Zr2TiS2Se4 in P3m1 was studied in vdW-DF-cx (remark: doubtful: the gap is so narrow that the bands may be crossed or inverted), where its computed smallest direct gap equals 0.193 eV.
FeTlAl in I4mm was studied in r2SCAN, where its mean density of states in a window of roughly ±0.2 eV centred on E_F equals 0.428 states/eV per atom, its average band velocity magnitude at E_F equals 5.949 10⁵ m/s, its spin polarization ratio near the Fermi energy equals -10.27 % and its largest atomic spin magnetic moment equals 2.514 μ_B.
Within HSE06, Nb3VCrN5 in R3m is found to have a cell volume per atom of 10.1 Å³ per atom.
Within PBEsol, HgMg2ZnTe4 in Pmm2 is found to have a computed band-gap energy of 1.01 eV.
CoAg2Sn4 in C2/m was studied in optPBE-vdW, where its ΔH_f equals 0.01 eV atom⁻¹.
Within r2SCAN, Pb3FeNb2O9 in P-3m1 (remark: doubtful) is found to have a mean density of states in a window of roughly ±0.4 eV centred on E_F of 0.172 states/eV per atom.
Within r2SCAN, Tl3GaAlSb5 in Imm2 is found to have a largest Ga–ligand distance in the first coordination shell of 2.707 Å.
Within LDA, Pd6Si in P4/mmm is found to have a cell volume per atom of 14.4 Å³ per atom.
HfSc2Pt2Ag3 in Amm2 was studied in MACE-MPA-0 (machine-learned potential), where its cell volume per atom equals 19.4 Å³ per atom.
Within TM, LaTlInBiSe4 in P2/m is found to have a ΔH_f of -0.88 eV atom⁻¹.
Within r2SCAN, K2SrMnV2O8 in P-3m1 is found to have a ΔH_f of -2.66 eV atom⁻¹.
In3B2P5 in P4/mmm was studied in HSE06, where its computed band-gap energy equals 0.00 eV.
Within EAM (force field), NiAl2 in C2/m (biaxial ε_∥ = -0.75%, (100) plane) is found to have a strain energy per atom of 1.220 meV atom⁻¹ and a mean in-plane normal stress in the tension-positive convention of -1.979 GPa.
ZnMn2CrO6 in R3 (biaxial ε_∥ = +0.75%, (0001) plane) was studied in SOGGA11 (remark: doubtful: the average over energy may be far from the value at the Fermi level itself, and can even change the other way), where its mean density of states in a window of roughly ±0.2 eV centred on E_F equals 0.294 states/eV per atom and its spin polarization ratio near the Fermi energy equals 82.93 %.
Within HSE06, Ag3P11 in Cm is found to have an a-axis length of 13.00 Å, a b of 7.599 Å, a c-axis lattice parameter of 6.659 Å, a crystallographic density D_x of 3.823 g/cm3, a mean nearest-neighbour distance of 2.251 Å and a conventional-cell β of 118.7 deg. As measured, it has a density of 3.88 g/cm³ (monoclinic, X-ray density, X-ray diffraction).
Within r2SCAN, CaLa2CoO6 in R-3 is found to have a ΔH_f of -2.83 eV atom⁻¹.